Calculated properties

We ran HSE06 at r2SCAN's lattice on the nitrogen interstitial neighboring substitutional tin in diamond cubic silicon (charge -1, Cs symmetry) and found that its N–Si separation averaged over 3 neighbours of the defect's nitrogen atom (64-site supercell, single-k-point sampling) is 1.747 Å.